According to r²SCAN on r²SCAN+rVV10 geometries, intact adsorbed SiH2(NMe2)2 on monoclinic HfO$_{2}$($\bar{1}$11) hydroxylated to 2.3 bridged and 2.3 terminal OH groups/nm² (adsorbed at an areal density of 0.76/nm²) (remark: a bond of the surface opens) has an adsorbate-induced VL shift vs. the surface before adsorption of -0.32 eV.

According to r²SCAN on r²SCAN+rVV10 geometries, reacted O2 (turned into HO2 (with H from the slab, on C)) on α-cristobalite SiO2(101) with 4.9 OCH3 per nm² (coverage 0.61 per nm²) (remark: other products may be lower) has an adsorbate-induced VL shift vs. the surface before adsorption of 0.27 eV.